Computed values

With DFT-HSE06, we obtain for a-Al2O3/a-InGaZnO4 interface with a nearby oxygen vacancy (distance to interface 1 = 5.1 Å, in a-InGaZnO4, nearest neighbors 2 × Ga, 2 × Zn) (remark: one site in one model; one charge is only metastable; includes a wider rearrangement of the stack; not converged with the cell's size; a lower structure may be missing; this method missed its lab check) a transition level above valence band of amorphous InGaZnO4 (+2/+1) of 4.02 eV, a transition level below conduction band of amorphous InGaZnO4 (+2/+1) of -1.40 eV, a transition level above valence band of amorphous Al2O3 (+2/+1) of 3.58 eV and a transition level below conduction band of amorphous Al2O3 (+2/+1) of 1.85 eV. Calculations on near-interfacial V_O defect with one N atom added, a-SiO2 on a-InGaZnO4 (within non-crystalline InGaZnO4, 1.2 Å from interface no. 2) with TASK (remark: one site in one model; one charge is only metastable; the glass itself may hold the carrier; includes a wider rearrangement of the stack; the same calculation in HSE06 missed its lab check) yield a transition level above valence band of amorphous InGaZnO4 (+3/+2) of -0.73 eV and a transition level above valence band of amorphous InGaZnO4 (+1/0) of -0.55 eV. Calculations on interstitial H near the interface of amorphous HfO2 on amorphous InGaZnO4 (5.2 Å into the amorphous HfO2 from interface 1, bonded to 1 O at charge +1, bonded to 2 Hf at charge -1) with HISS (remark: one site in one model; one charge is only metastable; not converged with the cell's size; the same calculation in HSE06 missed its lab check) yield a transition level above valence band of amorphous InGaZnO4 (+1/-1) of 4.80 eV.